a CuInP2S6-type monolayer of CuSbP2Se6 (uniform polarization reversal at fixed lattice, at the transition state) was studied in r²SCAN+rVV10 (remark: not checked against measurements), where its shortest Sb–Se interatomic distance for Sb with 6 neighbours equals 2.79 Å, its longest Sb–Se bond length (6-fold coordinated Sb) equals 2.98 Å, its shortest Cu–Se interatomic distance for Cu with 6 neighbours equals 2.42 Å and its longest Cu–Se bond length (6-fold coordinated Cu) equals 3.44 Å.